Calculations on tetragonal VPd₆In [P4/mmm, No. 123] with r2SCAN yield a fractional change in magnetic moment per fractional change in volume of 1.82 and a bulk modulus −V(∂P/∂V) of 171 GPa.
With r2SCAN, we obtain for tetragonal Fe₆CoGe [P4/mmm, No. 123] a fractional change in magnetic moment per fractional change in volume of 0.66 and a bulk modulus −V(∂P/∂V) of 158 GPa.
Calculations on Ti4AgBi [Cmmm] with r2SCAN yield a fractional change in magnetic moment per fractional change in volume of 1.94 and a bulk modulus −V(∂P/∂V) of 103 GPa.
Calculations on monoclinic Dy₂Fe₂Si₂C [C2/m, No. 12] with r2SCAN (remark: 4f moments left out) yield a fractional change in magnetic moment per fractional change in volume of 3.81 and a bulk modulus −V(∂P/∂V) of 108 GPa.
With r2SCAN, we obtain for tetragonal MnAu₆ [P4/mmm, No. 123] a fractional change in magnetic moment per fractional change in volume of 0.23 and a bulk modulus −V(∂P/∂V) of 126 GPa.
With r2SCAN, we obtain for tetragonal CoMn₃N₄ [I-42m, No. 121] a fractional change in magnetic moment per fractional change in volume of 1.08 and a bulk modulus −V(∂P/∂V) of 161 GPa.
With r2SCAN+U, we obtain for triclinic Fe(SO₄)F [P-1, No. 2] a fractional change in magnetic moment per fractional change in volume of 0.01 and a bulk modulus −V(∂P/∂V) of 51.4 GPa.
With r2SCAN, we obtain for hexagonal NbCrGe [P-62m, No. 189] a fractional change in magnetic moment per fractional change in volume of 2.04 and a bulk modulus −V(∂P/∂V) of 142 GPa.
With r2SCAN, we obtain for cubic Ba₂₁Ge₂O₅ [Fd-3m, No. 227] a fractional change in magnetic moment per fractional change in volume of 0.09 and a bulk modulus −V(∂P/∂V) of 17.0 GPa.
Calculations on monoclinic TiVS₃ [P2₁/m, No. 11] with r2SCAN yield a fractional change in magnetic moment per fractional change in volume of 1.11 and a bulk modulus −V(∂P/∂V) of 67.7 GPa.
With r2SCAN, we obtain for cubic Ba₄SrSn₃O₁₂ [Im-3m, No. 229] a fractional change in magnetic moment per fractional change in volume of 0.25 and a bulk modulus −V(∂P/∂V) of 116 GPa.
With r2SCAN, we obtain for tetragonal Hf₄CrZn₃ [P4/mmm, No. 123] a fractional change in magnetic moment per fractional change in volume of 2.77 and a bulk modulus −V(∂P/∂V) of 125 GPa.
With r2SCAN, we obtain for tetragonal Cu₃MnSe₄ [I-42m, No. 121] a fractional change in magnetic moment per fractional change in volume of 0.93 and a bulk modulus −V(∂P/∂V) of 65.6 GPa.
Calculations on tetragonal MoNi₉Zn₂ [P4/mmm, No. 123] with r2SCAN yield a fractional change in magnetic moment per fractional change in volume of 0.95 and a bulk modulus −V(∂P/∂V) of 211 GPa.
With r2SCAN, we obtain for Sr2MgReO6 [I4/m] a fractional change in magnetic moment per fractional change in volume of 0.07 and a bulk modulus −V(∂P/∂V) of 146 GPa.
Calculations on hexagonal VFeB [P-62m, No. 189] with r2SCAN yield a fractional change in magnetic moment per fractional change in volume of 3.86 and a bulk modulus −V(∂P/∂V) of 248 GPa.